DFT results

We ran HSE06 on Ag2K8MoS8 (C2, No. 5) and found that its computed band gap is 1.58 eV.
We ran r2SCAN on BaGaSe2 (C2/m) and found that its net magnetization is 0.00 μ_B/atom.
We ran rev-vdW-DF2 on RbSn2P2 (R-3m) and found that its net magnetization is 0.00 μ_B/atom.
When AgCsI2(151) (Cmcm, No. 63) is calculated with r2SCAN, the surface energy γ is 0.12 J/m^2.
We ran r2SCAN on GeN (R-3m, No. 166) and found that its enthalpy of formation is 0.08 eV per atom.
When As3K3Mn2STi(001) (Cm, No. 8) is calculated with r2SCAN+rVV10 (remark: may be polar), the surface energy γ is 0.31 J/m^2.
When GeB2Se5 (C2/c) is calculated with r2SCAN+rVV10, the enthalpy of formation is -0.14 eV per atom.
We ran PET-MAD, harmonic, on a structure that the potential relaxed and DFT didn't on ORhSe (Pnma, No. 62) and found that its lowest Γ-point optical phonon frequency from a machine-learned potential (negative if imaginary) is 38 1/cm, its MLIP highest zone-center phonon frequency without the non-analytical correction is 567 1/cm, its lowest cell-doubling zone-boundary phonon frequency (MLIP, imaginary modes shown as negative) is 22 1/cm, its most negative phonon frequency (MLIP, 0 if no imaginary modes) is 0 1/cm, its highest phonon wavenumber calculated with a machine-learning force field is 567 1/cm and its first moment of the normalised phonon DOS from a machine-learned potential is 277 1/cm.
When C2Ta5Zr (P4/mmm, No. 123) is calculated with r2SCAN, the computed band gap is 0.00 eV.
When O4Se2SrV2 (P2_1, No. 4) is calculated with r2SCAN, the enthalpy of formation is -2.21 eV per atom.
We ran r2SCAN+rVV10 on BaBiIn2Sb (Pm, No. 6) and found that its net magnetization is 0.00 μ_B/atom.
When InNbRuS5 (I4_1/amd, No. 141) is calculated with r2SCAN+rVV10, the enthalpy of formation is -0.85 eV per atom.
When Nb3Mn3GaGe2 (P-62m) is calculated with LDA, the enthalpy of formation is -0.30 eV per atom.
We ran HSE06 on La3Ga2P (Cmmm) and found that its computed band gap is 0.00 eV.
When Cu2NiO5Zn (P1, No. 1) is calculated with r2SCAN+U, the computed band gap is 0.39 eV.
When N2NbV (P6_3/mmc, No. 194) is calculated with PBEsol, the density ρ is 7.49 g/cc, the ΔE vs. competing phases is 150 meV atom⁻¹ and the electronic DOS g(EF) is 0.55 per eV per atom.